First-principles data

Mn3Ir3Co3Pb2Si [Imm2]
functional: r2SCAN
energy of mixing from MnIrCoPb and MnIrCoSi in the F-43m structure: 6.395 meV/atom
Poisson's ratio (Hill average): 0.346
longitudinal speed of sound in a polycrystal: 4.378 km/s
transverse speed of sound in a polycrystal: 2.123 km/s
elastic Debye temperature: 291.7 K